We ran DFT (PBEsol) on CuAuPtFe in I-4m2, #119 and found that its mass density is 15.34 g/cm³, its average nearest-neighbour interatomic distance is 2.669 Å, its lattice parameter a is 3.893 Å, its cell parameter along the c axis is 7.308 Å and its mean distance d_avg of the 12 nearest atoms from the Au site is 2.697 Å. We ran r2SCAN meta-GGA on BeCd4S5 in R3m and found that its mass density is 4.420 g/cm³, its average nearest-neighbour interatomic distance is 2.411 Å, its lattice parameter a is 4.010 Å, its cell parameter along the c axis is 50.08 Å and its mean distance d_avg of the 4 nearest atoms from the Cd site is 2.520 Å.